First-principles data

Task: estimate the harmonic transition-state theory on r²SCAN+rVV10//rev-vdW-DF2 result for the reaction N2H4* → 2 NH2* on Ru(10-15) precovered with 2.2 tmm per nm² (1.35 nm² cell, tmm: trimethylenemethane) (remark: the same calculation in rev-vdW-DF2 missed its lab check on clean surfaces' barriers; the layer has a lower arrangement that the search missed; counts from the reactant's rearranged layer; the search may have missed a lower arrangement of the layer; any barrier to entering the layer is left out).
Answer: log10 of the unblocked reaction probability per gas-surface encounter at 300 °C (no blocking by the layer) 0.0

Q: What does harmonic transition-state theory on RPBE//rev-vdW-DF2 give for bond cleavage in (CH3)3CNH2* yielding (CH3)3CNH* and H* on the (110) facet of Mo after preadsorption of 2.3 C5H4Et per nm² (cell cross-section 1.75 nm^2) (remark: any barrier to entering the layer is left out; may be too fast, as any rise to the separated fragments isn't counted)?
A: The log10 of the unblocked reaction probability per gas-surface encounter at 300 °C (no blocking by the layer) is -19.2.

Task: estimate the harmonic transition-state theory on rev-vdW-DF2 result for the reaction Rh(MeCp)(chd)* → Rh(cyclo[CH2CHCHCHCHCH])(MeCp)* + H* on Rh(100) (chd: 1,3-cyclohexadiene) (remark: this method missed its lab check on barriers; a lower path, on which other bonds change too, may exist).
Answer: log10 of the fraction of gas-phase collisions with the surface that lead to reaction at 300 °C 0.0